Simulation summary

## Hf(NEtMe)4 adsorbed on bare Ta(110), coverage 0.81 per nm², intact
vdW-DF2 results
length of the shortest adsorbate-to-surface N-Ta bond: 2.40 Å